DFT results

When an O-O dimer formed by self-trapped holes (peroxide, defect charge +2) in a-InGaZnO4 at a reduced mass density of 5.53 g/cm³ (on atoms within a few Å of an O site at the top of the valence band, originally bonded to Zn at 1.92 Å, Zn at 1.93 Å, Zn at 2.03 Å, In at 2.13 Å, Fermi level at the conduction band minimum, against the perfect film) is calculated with HISS (remark: a learned potential made the glass; not checked against measurements, and a related check on crystals missed; one site in one model), the formation energy of the defect in the +2 charge state is 4.59 eV.